Calculated properties

Task: estimate the r²SCAN result for LaMg12 (space group No. 139).
Answer: volume 24 Å³ per atom

Q: What does r2SCANh give for Be2SeS (space group P-4m2)?
A: The calculated least direct gap is 3.75 eV, the calculated band gap with spin-orbit coupling is 3.42 eV, the density is 3.41 g/cm³ and the energy above competing phases is 16 meV/atom.

Task: estimate the r2SCAN+rVV10, against HSE06's band edges result for interstitial Ni in luzonite-type In3GaAs4 (space group P-43m).
Answer: defect's donor level, below the conduction-band bottom 0.10 eV and defect's deepest level, from the nearer band edge 0.10 eV

Task: estimate the r2SCAN+rVV10 result for BaAg2BiSb (space group No. 129).
Answer: formation energy -0.6 eV per atom

Task: estimate the r²SCAN result for In24WSi23O72 (space group No. 5).
Answer: density 4.86 g/cm³, energy above competing phases 94 meV/atom and cohesive energy 5.47 eV/atom

Q: What does r2SCAN+rVV10 give for Mg3Pd2Ga9 (space group No. 71)?
A: The density is 6.43 g/cm³, the cohesive energy is 3.26 eV/atom and the states at Fermi level is 0.224 per eV per atom.

Task: estimate the r2SCAN+rVV10 result for Nb2C (space group P-3m1).
Answer: volume 14 Å³ per atom

Q: What does r2SCAN+rVV10 give for A15 Nb3Rh (310)?
A: The surface energy is 3.0 J/m².

Q: What does HSE give for NbV3O8 (space group No. 10) (remark: the magnetic order is undecided)?
A: The magnetic moment is 0.3 μB per atom.

Q: What does a search for hops corrected in HSE06 (with a learned potential, which alone relaxed some or all structures) give for pyrochlore neodymium stannate?
A: The migration barrier for interstitial Cu along the easiest path, by HSE06 is 1.62 eV.

Task: estimate the r2SCAN+rVV10 result for BaGaBi2 (space group No. 139).
Answer: density 7.93 g/cm³, energy above competing phases 78 meV/atom, cohesive energy 3.15 eV/atom and states at Fermi level 0.31 per eV per atom

Task: estimate the r²SCAN result for Hf2CuGa3 (space group No. 8).
Answer: magnetic moment 0.0 μB per atom